Computed values

| Crystal | Space group | System | Functional | Calculated smallest direct gap [eV] | Energy relative to the unstrained cell [meV/atom] | Shear stress [GPa] |
|---|---|---|---|---|---|---|
| InCl2Br | C2/m | [010]–[001] shear strain: +3% | HSE06+D3 | 4.587 | 1.097 | 0.146 |